First-principles data

With BEEF-vdW, we obtain for Rh3Ga4 (space group P4/mmm) a heat of formation of -0.55 eV atom⁻¹.